Task: estimate the r²SCAN+rVV10 result for the etch step (*C)2(*CH)CH → the surface without it + CH2(g) (CH2 leaving, with its neighbour's H) on dimerized diamond(100)-(2×1) surface with a full monolayer of H, one per dimer atom (in-plane supercell area: 1.01 nm2) (remark: for the first to leave a perfect terrace; its electronic state is in doubt; other bonds change too).
Answer: zero-point contribution to ΔE_rxn to the separated products -0.48 eV

Q: What does r²SCAN+rVV10 give for the reaction Zn-O + HF → Zn-F + H-O of one molecule with one Zn-O bond in amorphous Zn2SiO4 network (for cleavage of one typical Zn–O bond of length 2.09 Å, Zn center bound to 4 O, departing O bound to 1 Si and 3 Zn, angles at O of 89°, 104° and 121° to the bond) (remark: a learned potential made the glass; other bonds change too; the molecule falls apart with no barrier)?
A: The zero-point contribution to the energy of reaction (referenced to the isolated molecule and pristine glass) is 0.08 eV.

Q: What does r²SCAN+rVV10 give for the reaction Ta-N + H2 → Ta-H + H-N of one molecule with one Ta-N bond in amorphous Ta3N5 network (one site selected for a low-lying transition state and product, d(Ta–N) = 2.2 Å, ∠Ta–N–Ta = 94° and 172° involving this bond, attacked Ta with 6 N neighbors, leaving N with 3 Ta) (remark: a learned potential made the glass; other bonds change too; the attacked bond doesn't fully break)?
A: The zero-point contribution to the energy of reaction (referenced to the isolated molecule and pristine glass) is 0.26 eV.

Task: estimate the r²SCAN+rVV10 result for the reaction Cl* + H* → HCl(g) (recombinative desorption) at the two atoms of the upper terrace's last dimer (Si-Cl and Ge-H) on 2×1-reconstructed Si(001) with rebonded SB steps, otherwise H-terminated (4.73 nm² simulation cell).
Answer: ZPE(separated products) − ZPE(initial state) -0.07 eV

Task: estimate the r²SCAN+rVV10 result for the reaction B-N + HBr → B-Br + H-N of one molecule with one B-N bond in amorphous sp²-bonded BN (at one 1.44 Å bond picked for a low transition state, with the attacked B bonded to 3 N, and the leaving N to 3 B at angles of 106° and 112° to the bond) (remark: the glass is a bond-switching model; the molecule falls apart with no barrier; the attacked bond doesn't fully break).
Answer: zero-point contribution to the energy of reaction (referenced to the isolated molecule and pristine glass) 0.15 eV

Q: What does r²SCAN+rVV10 give for the reaction N-H* + TiF4 → N-TiF3* + HF (first ligand exchange) on TiN(111) with a full monolayer of NH in the next-layer N positions (0.93 nm² simulation cell)?
A: The ZPE contribution to the overall reaction energy, with reactants and products both at infinite separation is -0.05 eV.

Task: estimate the r²SCAN+rVV10 result for the reaction Al-O + HCl → Al-Cl + H-O of one molecule with one Al-O bond in amorphous Zr2Al2O7 network (for cleavage of one 1.83 Å bond chosen for its low final-state energy, with attack on Al bound to 5 O and the leaving O bridging 2 Al and 1 Zr at 111° and 127° to the cleaved bond) (remark: a learned potential made the glass; other bonds change too; the molecule splits at another bond first; the attacked bond doesn't fully break).
Answer: zero-point contribution to the energy of reaction (referenced to the isolated molecule and pristine glass) 0.16 eV

Task: estimate the r²SCAN+rVV10 result for the etch step (*O)2SiF2 + HF(g) + NH3(g) → (*O)SiF3 + *OH + NH3(g) (HF breaking the Si-O back bond, with NH3 as the proton's relay) on amorphous SiO2 with 4.1 OH per nm² (at a site where one Si atom starts bonded to F at 1.58, F at 1.58, O at 1.59, O at 1.61 Å, 1.45 nm² cell) (remark: one patch of a glass that a learned potential made; one site of one small amorphous model; the reference surface relaxed to a lower form; the surface is metastable, as it has a lower form).
Answer: ZPE(separated products) − ZPE(separated reactants) 0.09 eV

Q: What does r²SCAN+rVV10 give for the etch step *OH + *OH → *O + H2O(g) (H2O forming from OH and a neighbouring OH; once the site has reacted with 2 HF) on bare monoclinic HfO2(-111) (1.31 nm² cell) (remark: other bonds change too; the initial surface may have a lower form; the reference surface relaxed to a lower form)?
A: The zero-point contribution to ΔE_rxn to the separated products is -0.12 eV.

Q: What does r²SCAN+rVV10 give for the reaction I* + H* → HI(g) (recombinative desorption) at the two atoms of one dimer (Si-I and Si-H) on otherwise Cl-covered Si(001)-2×1 (2.36 nm² cell)?
A: The ZPVE correction to the reaction energy to the separated products is -0.10 eV.

Task: estimate the r²SCAN+rVV10 result for the reaction SiH2Cl2(g) → SiHCl2* + H* (dissociative adsorption; SiHCl2 goes to the Sn atom and H to the Ge atom) at the two atoms of one dimer (bare Ge and bare Sn) on H/Ge(001)-(2×1), H-covered everywhere but the reaction site (2.56 nm² simulation cell) (remark: one fragment hasn't reached its own site; other bonds change too; the product isn't quite the equation's).
Answer: zero-point vibrational energy (ZPVE) correction to the reaction energy of the product relative to the separated reactants -0.05 eV

Task: estimate the r²SCAN+rVV10 result for the etch step F(g) → F (on the site's own Ge), with none of the surface's bonds parted (the first reaction of F• near the Ge-Ge back bond of (*Ge)2GeF2; once the site has reacted with 1 F2) on mono-F-terminated Ge(111), one F per top-layer Ge (in-plane supercell area: 1.25 nm2) (remark: an adsorbed atom starts beneath the surface; its electronic state is in doubt).
Answer: zero-point vibrational energy correction to the reaction energy, separated reactants to product 0.05 eV

Q: What does r²SCAN+rVV10 give for the etch step (*N)SiF3 + HF(g) → *NH + SiF4(g) (HF breaking the last Si-N back bond, with a neighbouring group of the surface as the proton's relay; once the site has reacted with 2 HF) on a-Si3N4 with 4.3 NH2/nm² and 4.3 NH/nm² (Si center with bond distances of 1.58, 1.58 and 1.58 Å to F and 1.67 Å to N before reaction, 1.67 Å bond cleaved, 1.16 nm² simulation cell) (remark: its edge-sharing tetrahedra may be unusually reactive; one patch of a glass that a learned potential made; one site of one small amorphous model; the surface is metastable, as it has a lower form)?
A: The zero-point vibrational energy (ZPVE) correction to the reaction energy, with reactants and products at infinite separation is 0.07 eV.

Task: estimate the r²SCAN+rVV10 result for the reaction W-O + HCl → W-Cl + H-O of one molecule with one W-O bond in amorphous WO3 network (at one 1.7 Å bond picked for a low transition state, with the attacked W bonded to 5 O, and the leaving O to 1 W) (remark: a learned potential made the glass; other bonds change too; its cells are open ones, with large voids; the attacked bond doesn't fully break).
Answer: zero-point contribution to the energy of reaction (referenced to the isolated molecule and pristine glass) 0.12 eV